DFT results

Na4Cr3Mn3O12 (F222) by r2SCAN meta-GGA → largest single-site spin moment (m_max) 3.510 μB
In2SeS, sheet by PBEsol+D3 → electron affinity 4.31 eV
tetragonal Al3PAs2 (#119), +2.25% uniaxial deformation along [100] by PET-MAD-S 1.6+D3(BJ) (machine-learned potential) → energy difference ΔE with respect to the unstrained lattice 3.617 meV/atom, uniaxial normal stress (compression negative) 2.398 GPa
tetragonal PtNi3Ge4 (#123), pressurized to 10 GPa by GGA-PBEsol → a-axis lattice constant 2.897 Å, lattice parameter c 12.00 Å, mass density 10.91 g/cc, average nearest-neighbor distance 2.516 Å, shortest bond length from Ge to its first coordination sphere 2.483 Å, maximum distance from Ge to its first-shell neighbors 3.416 Å
zinc-blende SiGe (F-43m), +1.2% biaxial strain in the (110) plane by PET-MAD-S 1.6 (machine-learned potential) → volume per atom 21.8 Å3/atom
monoclinic ZrGeSiO6 (#3) by SCAN (remark: doubtful) → orientationally averaged effective hole mass (harmonic average) 2.628 m0
MgO2 (R-3m) by GGA-PBE → formation energy from the elements -1.61 eV atom⁻¹ [observed: MgO2 (Pa-3): formation enthalpy = -148.9 kcal/mol (298 K)]
orthorhombic InGaSb2 (#59), pressurized to 2 GPa by GGA-PBEsol → D(E) averaged from about 0.2 eV below to about 0.2 eV above EF 0.454 states/eV per atom